Calculated properties

According to DFT (r2SCAN), a two-dimensional structure of NbCoTe2 (biaxial strain ε∥ = +2%) has an elastic strain energy of 8.751 meV per atom and a mean normal membrane stress (tension positive) of 2.082 N/m.
At the DFT-LDA level, hexagonal WMoSe2Te2 in P-6m2 (uniaxial strain ε = +2% along [11-20]) shows an elastic strain energy of 3.821 meV per atom and an applied uniaxial stress (σ > 0 for tension) of 2.949 GPa.
According to PET-OMat-S+D3(BJ) (machine-learned potential), monoclinic InGaO3 in C2/m ((001) in-plane biaxial strain of -3%) has an elastic strain energy of 18.79 meV per atom and an average in-plane normal stress (+ tensile, − compressive) of -7.668 GPa.
At the PET-OMat-S (machine-learned potential) level, β-Si3N4 in P6_3/m ((0001) in-plane biaxial strain of -1%) shows an elastic strain energy of 3.549 meV per atom and an average in-plane normal stress (+ tensile, − compressive) of -5.407 GPa.
At the DFT (PBEsol) level, a two-dimensional structure of Hf2Sn2TeS3Se4 (biaxial strain ε∥ = -2%) shows an elastic strain energy of 8.112 meV per atom and a mean normal membrane stress (tension positive) of -1.671 N/m.
At the MACE-MPA-0 (machine-learned potential) level, Nb3TiO8 in C2/m (-4.5% biaxial strain in the (001) plane) shows an elastic strain energy of 35.34 meV per atom and an average in-plane normal stress (+ tensile, − compressive) of -10.83 GPa.
According to MACE-MPA-0 (machine-learned potential), GaN ((0001) biaxial strain, ε∥ = +4.5%, ε⊥ = 0) has an elastic strain energy of 54.81 meV per atom and an average in-plane normal stress (+ tensile, − compressive) of 14.73 GPa.
According to bond-order (force field), ZnTe in F-43m (-1% biaxial strain in the (001) plane) has an elastic strain energy of 1.207 meV per atom and an average in-plane normal stress (+ tensile, − compressive) of -0.710 GPa.
At the PET-OMat-S (machine-learned potential) level, SrIn2Ag in P4/mmm (-1.5% uniaxial strain along [100]) shows an elastic strain energy of 0.596 meV per atom and an applied uniaxial stress (σ > 0 for tension) of -0.500 GPa.
At the DFT (PBEsol) level, a two-dimensional structure of As2Se3 (uniaxially strained by -1.6% along a shortest lattice vector) shows an elastic strain energy of 0.463 meV per atom and a uniaxial stress as force per unit width (positive for tension) of -0.194 N/m.
According to DFT (PBE), orthorhombic Ga2S2Se in Imm2 ((100) biaxial strain, ε∥ = +2.4%, ε⊥ = 0) has an elastic strain energy of 4.378 meV per atom and an average in-plane normal stress (+ tensile, − compressive) of 1.384 GPa.
At the DFT (PBEsol) level, high tridymite (SiO2) ((0001) in-plane biaxial strain of +1%) shows an elastic strain energy of 2.768 meV per atom and an average in-plane normal stress (+ tensile, − compressive) of 2.791 GPa.
At the PET-OMat-S (machine-learned potential) level, Co2SiO4 in Fd-3m (+1% biaxial strain in the (001) plane) shows an elastic strain energy of 1.834 meV per atom and an average in-plane normal stress (+ tensile, − compressive) of 2.874 GPa.
According to PET-OMat-S (machine-learned potential), Pt3Pd3GeSi2 in P-62m (+1.2% biaxial strain in the (0001) plane) has an elastic strain energy of 2.749 meV per atom and an average in-plane normal stress (+ tensile, − compressive) of 2.008 GPa.
At the PET-OMat-S (machine-learned potential) level, monoclinic Ti4N4SO in Cm ([001]–[010] shear strain: +1.12%) shows an elastic strain energy of 0.119 meV per atom and a shear stress τ of 0.207 GPa.
At the MACE-MPA-0 (machine-learned potential) level, Hf2Zr3O10 in I4/mmm (+3.6% biaxial strain in the (001) plane) shows an elastic strain energy of 50.67 meV per atom and an average in-plane normal stress (+ tensile, − compressive) of 19.12 GPa.